{"compound": "K3FeF6", "space_group": "Fm-3m", "method": "GGA-PBEsol", "remark": "doubtful", "harmonic average of the effective mass of holes over crystal directions [m_e]": 3.228}
{"compound": "PtLi2H4", "space_group": "#139", "method": "GGA-PBEsol", "remark": "doubtful", "harmonic average of the effective mass of holes over crystal directions [m_e]": 1.246}
{"compound": "BiLiO2", "space_group": "#99", "method": "rev-vdW-DF2", "remark": "doubtful", "harmonic average of the effective mass of holes over crystal directions [m_e]": 0.861}
{"compound": "SnGe2O6", "space_group": "#5", "system": "+1.2% biaxial strain in the (001) plane", "method": "r²SCAN", "remark": "doubtful", "harmonic average of the effective mass of holes over crystal directions [m_e]": 4.521}